DFT results

Formula; Case; Theory; Remark; Hf 4f CLS vs. the same atom with the defect absent [eV]
amorphous HfO2 on amorphous SiO2; "Hf atom (bonded to 2 H at 1.88 to 1.92 Å and 5 O at 2.01 to 2.33 Å; bonded to the added H; 1.4 Å into the amorphous HfO2 from the interface) at an O vacancy with added 2 H (charge -2; 1.1 Å into the amorphous HfO2 from the interface) in a stack"; r²SCAN ΔSCF on HSE06 geometries; "atoms' shifts narrowly missed their lab check; one small model of the interface; the frozen core made Hf's shifts 21% too large in test molecules"; -1.47